PBEsol predicts that Hf3ZrN4 (C2/m) (+3% uniaxial deformation along [010]) has a density of states N(E) averaged over approximately E_F ± 0.2 eV of 0.307 states/eV per atom, an E(ε) − E(0) of 11.18 meV/atom and a uniaxial stress (+ tensile, − compressive) of 10.39 GPa.
PBEsol predicts that PbSi2CGe2 (P3m1) (constrained to the SnSi2CGe2 lattice) (remark: doubtful) has a density of states N(E) averaged over approximately E_F ± 0.2 eV of 0.282 states/eV per atom.
SCAN predicts that Ru3SiGe4 (P3m1) (under biaxial strain of -2.25% in the (0001) plane, other dimensions fixed) has a density of states N(E) averaged over approximately E_F ± 0.2 eV of 0.668 states/eV per atom.
PBEsol predicts that TiNbO4 (Cmmm) has a density of states N(E) averaged over approximately E_F ± 0.2 eV of 0.580 states/eV per atom.
PBE gives Co3PtSi4 (R3) (strained +2.25% in shear between [11-20] and [0001]) a density of states N(E) averaged over approximately E_F ± 0.2 eV of 0.431 states/eV per atom, an E(ε) − E(0) of 1.463 meV/atom and a τ of 1.747 GPa.
PW91 predicts that Ti2HfCN2 (P-3m1) has a density of states N(E) averaged over approximately E_F ± 0.2 eV of 0.338 states/eV per atom.
PBEsol predicts that VNbO4 (Cmmm) (at 4 GPa) has a density of states N(E) averaged over approximately E_F ± 0.2 eV of 0.555 states/eV per atom, a spin polarisation near the Fermi level of 82.22 % and a maximum spin magnetic moment on a single atom of 1.456 μB.
PBE+D3(BJ) predicts that InGaAsSb (R3m) (on the lattice of InGaPSb) has a density of states N(E) averaged over approximately E_F ± 0.2 eV of 0.118 states/eV per atom.
PBE gives HfTi3Si4 (Pm) (+0.75% (001) biaxial strain) a density of states N(E) averaged over approximately E_F ± 0.2 eV of 0.305 states/eV per atom, an E(ε) − E(0) of 1.331 meV/atom and a mean biaxial stress (tension positive) of 2.025 GPa.
Experiment gives CoAl (Pm-3m) a Young's modulus of 294 GPa (B2). rev-vdW-DF2 gives CsCl-type cobalt aluminide a density of states N(E) averaged over approximately E_F ± 0.2 eV of 0.436 states/eV per atom, an average Fermi velocity of 3.148 10⁵ m/s, a Voigt–Reuss–Hill shear modulus of 112.7 GPa, an isotropic Young's modulus in the Voigt–Reuss–Hill (VRH) scheme of 281.3 GPa, an elastic tensor component C11 of 290.2 GPa and an elastic tensor component C12 of 133.9 GPa.
PBEsol gives Hf4WSi5 (R-3m) (at 12 GPa) a density of states N(E) averaged over approximately E_F ± 0.2 eV of 0.325 states/eV per atom.
AM05 gives PbCdSSe (Pmm2) a density of states N(E) averaged over approximately E_F ± 0.2 eV of 0.041 states/eV per atom.